Simulation summary

formula, case, method, remark, H–Br distance between the reacting atoms in the transition state [Å]
amorphous Al2O3 with 7.2 OH per nm², "reaction O-H* + MoO2Br2 → O-MoO2Br* + HBr at a full inhibitor layer of acetic acid (bound by AcOH + OH* → C2H3O2* + H2O; 5.4 per nm²), less one molecule per cell,, 1.11 nm² cell", r2SCAN+rVV10, one patch of a glass that a learned potential made; the reference layer relaxed to a lower form; the slab has a lower form, 1.59